Calculated properties

When La on Al's site next to Zr on Al's site in α-Al2O3 [R-3c] (charge 0, spin 1/2, about C3 symmetry, nucleus: O with 2 Al at 1.83 Å, 1 Zr at 2.13 Å and 1 La at 2.48 Å, 2.13 Å from the atom with the most spin, mean of 3 alike) is calculated with r2SCAN on HSE06 geometries (remark: in a test radical the isotropic part was over 25% off the all-electron value), the ¹⁷O hyperfine coupling (Axx + Ayy + Azz)/3 is -4.22 MHz and the anisotropic ¹⁷O hyperfine coupling constant b (A∥ = a + 2b) is -3.69 MHz.